r²SCAN+D3(BJ) predicts that ordered Cs<sub>0.6</sub>Li<sub>0.4</sub>I [Imm2] has a computed minimum direct energy gap of 4.388 eV.
vdW-DF3-opt1 gives In<sub>3</sub>As<sub>2</sub>Sb [Imm2] (remark: doubtful: it includes the strain energy of another functional's geometry) a formation energy from the elements of -0.17 eV atom⁻¹.
r²SCAN predicts that cristobalite-type BAsO<sub>4</sub> (-1.2% (110) biaxial strain) has a lattice strain Δd/d<sub>0</sub> of the (110) planes of 0.825 %.
MACE-MPA-0 (machine-learned potential) predicts that TiAgGa<sub>2</sub> [P4/mmm] has a volume per atom of 16.2 Å³/atom.
GGA-PBEsol gives Ag<sub>2</sub>Te<sub>2</sub>Se [C2/m] (+2.4% [100]/[010] shear strain) a density of states within about 0.2 eV of the Fermi energy of 0.546 states/eV per atom, an E(ε) − E(0) of 0.042 meV/atom and a shear stress of 0.034 GPa.
MACE-MPA-0 (machine-learned potential) gives Sc6SnSiO2 [Fm-3m] a formation energy from the elements of -1.55 eV atom⁻¹.
r²SCAN+D3(BJ) gives MgCdHgZnTe4 [Pm] an electron effective mass m* of 0.11 m_0.
r²SCAN gives RbBrF<sub>2</sub> [P6<sub>3</sub>/mmc] (+0.75% [0001]/[1-100] shear strain) (remark: without LO-TO splitting) a maximum zone-center phonon frequency (no LO-TO splitting) of 503 cm^-1.
r²SCAN+rVV10 gives ScZnIn<sub>2</sub> [P4/mmm] a computed electronic band gap of 0.00 eV.
GGA-PBEsol gives MgZr<sub>2</sub>Al [P4/mmm] an elastic tensor component C<sub>13</sub> of 72.71 GPa, an elastic tensor component C<sub>33</sub> of 115.4 GPa, an elastic tensor component C<sub>44</sub> of 83.06 GPa, a polarization-averaged intraband plasma energy of 4.281 eV, a Drude ħω_p (ab-plane component) of 4.681 eV and an intraband plasma energy for polarisation parallel to the c axis of 3.341 eV.
HSE12 predicts that SrCaO2 [R-3m] has a computed electronic band gap of 5.40 eV.
SevenNet-0 (machine-learned potential) predicts that CsNaWCl<sub>6</sub> [P312] has a volume per atom of 35.2 Å³/atom.